Calculated properties

Calculations on wurtzite AlN doped with 50% Sc on the cation sites, with the dopants aligned in continuous columns along the c axis (no applied stress or strain, Al24Sc24N48 cell, mono-domain) with r²SCAN+rVV10 yield a piezoelectric constant e31 of -0.89 C/m², a piezoelectric constant e15 of -0.16 C/m² and a piezoelectric constant e31,f of a clamped film of -4.53 C/m².